Calculated properties

(110)-oriented ordered K₀.₅Na₀.₅H surface (P4/mmm, #123), 15.4 Å slab | GGA-PBEsol | electron affinity: 1.09 eV
Li2AgNbS4 (P-42m) | HSE06@PBE | theoretical widest gap near the Fermi level: 3.241 eV | theoretical gap between filled and empty levels: 3.241 eV
InTe (indium telluride) (R3m, #160), atomically thin sheet, 1 layer thick | SCAN | ionization energy: 5.67 eV
ordered Sn₀.₅Si₀.₅C (R3m, #160) | PET-OMat-S (machine-learned potential) | volume: 13.4 Å³ per atom